Within DFT-PBEsol, MnFe$_{2}$Ni$_{3}$ in P2/m, monoclinic is found to have a minimum interatomic distance of 2.428 Å.

Within DFT-PBEsol, RuCo$_{6}$ in C2/m, monoclinic is found to have a minimum interatomic distance of 2.420 Å.

Zn$_{2}$SSe in Cm, monoclinic was studied in DFT-PBEsol, where its minimum interatomic distance equals 2.316 Å.

NbW$_{2}$Si$_{6}$ in C2/m, monoclinic was studied in DFT-PBE, where its minimum interatomic distance equals 2.639 Å.

Ta$_{2}$WMo$_{2}$ in C2/m, monoclinic was studied in DFT-PBE, where its minimum interatomic distance equals 2.749 Å.

Cr$_{3}$Fe$_{4}$ in C2/m, monoclinic was studied in DFT-PBEsol, where its minimum interatomic distance equals 2.353 Å.

Within DFT-PBEsol, monoclinic AlGaO$_{3}$ in C2/m, monoclinic is found to have a minimum interatomic distance of 1.766 Å.

In$_{4}$Sn in C2/m, monoclinic was studied in DFT-PBE, where its minimum interatomic distance equals 3.299 Å.

Within DFT-PBEsol, Sc$_{3}$Al$_{2}$N$_{5}$ in C2/m, monoclinic is found to have a minimum interatomic distance of 2.078 Å.

calcium diantimonide (CaSb$_{2}$) in P2$_{1}$/m, monoclinic was studied in DFT-PBE, where its minimum interatomic distance equals 2.992 Å.

Co5Ge2Si3 in C2/m was studied in DFT-PBEsol, where its minimum interatomic distance equals 2.334 Å.

In$_{3}$GaP$_{4}$ in Cm, monoclinic was studied in DFT (r2SCAN), where its minimum interatomic distance equals 2.394 Å.

Within DFT-PBEsol, CoCu in C2/m, monoclinic is found to have a minimum interatomic distance of 2.407 Å.

GaAlAsSb in Cm was studied in DFT-PBE, where its minimum interatomic distance equals 2.495 Å.

La$_{2}$PtAuAl$_{6}$ in Cm, monoclinic was studied in DFT-PBEsol, where its minimum interatomic distance equals 2.444 Å.

Tl$_{2}$PbSnTe$_{4}$ in C2/m, monoclinic was studied in DFT-PBEsol, where its minimum interatomic distance equals 3.057 Å.

Within DFT-PBE, Ti$_{6}$CN$_{5}$ in C2/m, monoclinic is found to have a minimum interatomic distance of 2.109 Å.

MgSb$_{2}$ in P2$_{1}$/m, monoclinic was studied in DFT-PBEsol, where its minimum interatomic distance equals 2.921 Å.

AuCu$_{2}$Sn$_{3}$ in C2/m, monoclinic was studied in DFT-PBEsol, where its minimum interatomic distance equals 2.588 Å.

Within DFT-PBEsol, BiSbSTe$_{2}$ in Cm, monoclinic is found to have a minimum interatomic distance of 2.694 Å.

Within DFT-PBEsol, W$_{3}$GeSi$_{5}$ in Cm, monoclinic is found to have a minimum interatomic distance of 2.581 Å.

Ga$_{3}$PAsSb in Cm, monoclinic was studied in DFT-PBE, where its minimum interatomic distance equals 2.391 Å.

Within DFT-PBE, In4NPAs2 in Cm is found to have a minimum interatomic distance of 2.198 Å.

Within DFT-PBE, FePdSi$_{2}$ in P2$_{1}$, monoclinic is found to have a minimum interatomic distance of 2.330 Å.

Mg$_{2}$Ti$_{3}$O$_{8}$ in C2/m, monoclinic was studied in DFT-PBE, where its minimum interatomic distance equals 1.902 Å.

MnReGe$_{2}$ in P2$_{1}$, monoclinic was studied in DFT-PBEsol, where its minimum interatomic distance equals 2.384 Å.

Within DFT-PBEsol, GeSiO$_{4}$ in C2, monoclinic is found to have a minimum interatomic distance of 1.635 Å.

HfWO4 in P21 was studied in DFT-PBEsol, where its minimum interatomic distance equals 2.003 Å.

AlGa$_{3}$N$_{4}$ in Cm, monoclinic was studied in DFT-PBEsol, where its minimum interatomic distance equals 1.898 Å.

The (001) surface of BiGaO3 in C2/m (13.8 Å film) was studied in DFT-PBE (remark: doubtful), where its minimum interatomic distance equals 1.949 Å.

Within DFT-PBE, Re$_{2}$SiGe in P2$_{1}$, monoclinic is found to have a minimum interatomic distance of 2.418 Å.

HfTi in C2 was studied in DFT-PBEsol, where its minimum interatomic distance equals 2.803 Å.